Simulation summary

formula, system, theory, remark, quadrupole coupling C_Q of ¹⁷O [MHz]
"a-InGaZnO4 (low density, 5.24 g/cc)", "O atom (bonded to 3 In at 2.13 to 2.16 Å), pristine, quenched model 2", LAK on r²SCAN geometries, such values missed their lab check; a learned potential made the glass, 1.72